Calculated properties

Y8Se3S4 (C2/m) by DFT (r2SCAN) => interband contribution to ε_2 at 0.5 eV 77, interband contribution to ε_2 at 0.75 eV 43, interband contribution to ε_2 at 1 eV 35, interband contribution to ε_2 at 1.25 eV 26, interband contribution to ε_2 at 1.5 eV 15, interband contribution to ε_2 at 2 eV 6.9
Ba2PtIn (Cm) by r2SCAN+rVV10 => interband contribution to ε_2 at 3 eV 4.7, interband contribution to ε_2 at 5 eV 3.2